[transition-state theory on HSE06-D3(BJ)//r2SCAN+rVV10] H-covered AlN(0001), reaction Ga(C2H5)3(g) + H* → Ga(C2H5)2* + C2H6(g) (exchange with a surface group; the molecule's C atom bonds to the surface group's H atom, and the rest of the molecule stays on the surface) at a surface Al atom, H on three top atoms in four, 1.00 nm² cell (remark: not checked against measurements; a higher saddle may lie on the way; a lower path may exist; the saddle covers only a later part of the step): log10[k(1100 °C)/s⁻¹], starting from an intermediate = 6.0, log10[k(1350 °C)/s⁻¹], starting from an intermediate = 7.2, log10[k(1600 °C)/s⁻¹], starting from an intermediate = 8.1
[HSE06] gallium dangling bond back-bonded to three N atoms with an S atom added, near the interface of SiO2 on the polar faces of GaN, 0.7 Å into the GaN from interface 1, the Ga face, (0001), of GaN against SiO2 (remark: one site in one model; the passivant also bonds to other atoms; its depth differs with its charge): net spin polarization N↑ − N↓ in charge state +3 = 0.00 μB, closest-neighbor bond length of the S atom, to O, charge state +3 = 1.579 angstrom, atomic charge of S in the intrinsic atomic orbital basis, charge state +3 = 0.95 e
[HSE06] h-BN [P63/mmc], C on N's site next to Mg on B's site, at the measured lattice, charge +1, spin 1/2, about Cs symmetry, nucleus: Mg with 3 N at 2.01 to 2.10 Å and 1 C at 2.10 Å, part of the defect, 2.01 Å from the atom with the most spin (remark: the isotropic part lacks core polarization): ²⁵Mg principal hyperfine coupling constant of smallest magnitude = 5.45 MHz, magnesium-25 hyperfine interaction along the principal axis of second-strongest coupling = 6.76 MHz, ²⁵Mg HFC principal component A_ii (largest in magnitude) = 7.59 MHz
[rev-vdW-DF2] reaction SiCl4* → SiCl3* + Cl* on Ni-terminated δ-Ni2Si(100) (axes b < a < c) precovered with 3.8 SiCl per nm², 1.05 nm² cell (remark: the saddle is mainly another motion than the bond's breaking): Si-Cl bond length in the transition state (breaking bond) = 2.08 angstrom, abs(ν_imag) at the TS, rigid slab = 83 cm-1, net Bader charge of the adsorbate at the transition state = -0.06 e, E_ZPE(TS) − E_ZPE(IS) = -0.01 eV
[binary-encounter-Bethe (BEB) theory on G0W0 levels//ωB97X-D3(BJ)] gaseous CF3Cl, name: chlorotrifluoromethane (remark: not checked against measurements): total ionization cross section at an incident electron energy of 15 eV = 0.259 Å², total ionization cross section at an incident electron energy of 20 eV = 1.37 Å², total ionization cross section at an incident electron energy of 30 eV = 3.79 Å², total ionization cross section at an incident electron energy of 50 eV = 6.44 Å², total ionization cross section at an incident electron energy of 70 eV = 7.46 Å², total ionization cross section at an incident electron energy of 100 eV = 7.83 Å²
[LAK on r2SCAN+rVV10 geometries] 2H-MoTe2 (P63/mmc) with 12.5% of the Mo atoms replaced by V (1.6×10²¹ cm⁻³), bulk layered crystal, periodic array of neutral dopants, at the undoped r2SCAN+rVV10 lattice, no spin-orbit coupling (remark: not checked against measurements; its carriers are neither clearly free nor bound; the valence band edge is ill-defined): mean energy of the majority-spin V d level in the valence band relative to the VBM = -0.50 eV, bottom of the majority-spin V d level in the valence band (above the valence band edge) = -1.04 eV, vanadium d band top in the valence band, majority spin, above the valence band edge = -0.06 eV, percentage filling of the majority-spin V-d level within the valence band = 100 %, share on V of the majority-spin V d level in the valence band = 33 %
[rev-vdW-DF2] SiH2I2 adsorbed on a PtSi(011) slab (axes b < a < c), Si-terminated and precovered with 10.1 F per nm², 1.58 nm² cell (remark: the surface itself rearranges; the layer rearranges into a lower form than its reference; an adsorbed state may be short-lived; it may split as it lands; the layer has a lower arrangement that the search missed; may include a further rebuilding of the surface): intramolecular I–Si bond length of the adsorbed species = 2.45 angstrom, longest silicon-hydrogen bond length in the adsorbate = 1.49 angstrom
[r2SCAN ΔSCF on r2SCAN+rVV10 geometries] hydroxylated (0001) surface of α-Al2O3 with a bridging OH density of 15.3 nm⁻², Al atom (in C2H6Al; bonded to 2 C, and to 2 O of the surface) of the adsorbed product of the step O-H* + AlMe3 → O-AlMe2* + CH4, coverage 0.73 per nm² (remark: its lab check passed, but had no case like this; the product may have lower forms): aluminum 2p3/2 core-electron binding energy shift (ΔCEBE) from the same level in the substrate = -0.25 eV, Al 2p3/2 BE shift from the substrate line (initial-state part only) = -0.47 eV
[r2SCAN+rVV10] a shorted capacitor of wurtzite Zn0.67Mg0.33O (0001) between N-ended HfN(111) electrodes, 8 cation planes thick, ordered alloy with zigzag chains of the rarer cation, rock-salt HfN strained to fit the film, abrupt single-domain model, planes counted from the interface that the polarization points away from (remark: not checked against measurements; an electrode reconstructed): g(E_F) for cation layer 1 = 0.00018 per eV per cation, g(E_F) for cation layer 2 = 1.3e-05 per eV per cation, g(E_F) for cation layer 3 = 2.7e-06 per eV per cation, g(E_F) for cation layer 4 = 1.9e-06 per eV per cation, g(E_F) for cation layer 5 = 7.5e-06 per eV per cation, g(E_F) for cation layer 6 = 3.9e-05 per eV per cation
[harmonic transition-state theory on r2SCAN+rVV10//rev-vdW-DF2] reaction OH* → H* + O* on Al/Cu-terminated η2-CuAl(001) (axes b < c < a) (remark: the same calculation in rev-vdW-DF2 missed its lab check on barriers): log₁₀ of the forward rate constant k_f (s⁻¹) at 200 °C = 3.6, log₁₀ of the forward rate constant k_f (s⁻¹) at 300 °C = 5.2, log₁₀ of the forward rate constant k_f (s⁻¹) at 400 °C = 6.4, base-10 logarithm of the per-site reverse rate constant in s⁻¹ at 300 °C and unit coverages = 5.1
[HSE06 on r2SCAN+rVV10 geometries] Y-substituted wurtzite AlN (25% of all cation sites) with neighboring c-plane cation layers filled one by one, stress-free, Al36Y12N48 cell (remark: this method missed its lab check): calculated energy band gap (counting any defect levels) = 3.46 eV
[rev-vdW-DF2] bilayer of GaSe-type GaInSe2 (Se-Ga-In-Se from the bottom) on GaSe-type GaInSe2 (Se-In-Ga-Se from the bottom) in AbbA BccB stacking, sites lettered from the bottom, anions in capitals (remark: not checked against measurements): potential step ΔV (upper minus lower vacuum) = -21.8 mV, in-plane rigid-layer mode frequency = 13.5 cm-1, ω_LBM (rigid layers) = 23.7 cm-1, electrostatic potential offset Δφ of the upper layer relative to the lower (averaged over atomic positions) = -22.9 mV
[RPBE on r2SCAN geometries] ZrB2 [P6/mmm], Mn_B (remark: not checked against measurements; may not be converged with the cell's size): solution energy of Mn relative to bulk Mn and bulk B = 4.66 eV
[HSE06] diamond cubic Si [Fd-3m], Ga_Si–V_Si complex, in its lowest form at each charge (remark: the spin is unsure): hydrostatic strain-induced shift in formation energy for charge state q = -1 at ΔV/V = -1.5%, with E_F at the valence band maximum = -93 meV, hydrostatic strain-induced shift in formation energy for charge state q = -1 at ΔV/V = +1.5%, with E_F at the valence band maximum = 61 meV, formation energy relative to the unstrained crystal at +2% biaxial strain in the (001) plane, most stable orientation, defect charge -1, Fermi energy at the valence band edge = -125 meV, ΔE_form (-1% strain, uniaxial stress ∥ [110], q = -1, E_F at VBM, most stable orientation) = -147 meV, ΔE_form (+1% strain, uniaxial stress ∥ [110], q = -1, E_F at VBM, most stable orientation) = -42 meV
[rev-vdW-DF2] Ru(tmm) adsorbed on Al/Ru-terminated RuAl(110), tmm: trimethylenemethane: net Bader charge of the adsorbate = -0.90 e, adsorbate-induced work function change, one adsorbate per 1.01 nm² = -0.73 eV, highest harmonic wavenumber of the adsorbate = 3083 cm-1
[rev-vdW-DF2//r2SCAN+rVV10] diamond(100)-(2×1), with one H on each dimer atom, after replacing 11.9 H per nm² by F, reaction H(surface) + HF(g) → F(surface) + H2(g), 1.01 nm² cell (remark: r2SCAN+rVV10 missed its lab check on metals): average reaction energy from zero to this coverage = 0.89 eV, mean ΔE_rxn from 7.9 nm⁻² up to this coverage = 1.25 eV